{"formula": "β-Si₃N₄(0001) with 6.0 NH₂/nm² and 6.0 NH/nm²", "case": "band of the N-H stretch of weakly hydrogen-bonded NH bonded to two Si (one mode per cell) at the reacting site after the step N-H* + HfCl4 → N-HfCl3* + HCl, computational cell 1.5 nm² in area", "xc": "r2SCAN+rVV10", "remark": "such values missed their lab check in r2SCAN+rVV10; the product may have lower forms", "harmonic wavenumber [cm-1]": 3493, "harmonic wavenumber with D in place of H [cm-1]": 2553}
{"formula": "adsorbate-free Ir(111)", "case": "band of the symmetric C-H stretch of CH3 bonded to Ir (one mode per cell) at the reacting site before the step Me* + H* → CH4 (earlier: CH4 dissociates at a bond to H), computational cell 1.0 nm² in area", "xc": "r2SCAN+rVV10", "remark": "such values missed their lab check in r2SCAN+rVV10", "harmonic wavenumber [cm-1]": 3002, "anharmonic wavenumber (Morse estimate) [cm-1]": 2869, "harmonic wavenumber with D in place of H [cm-1]": 2146}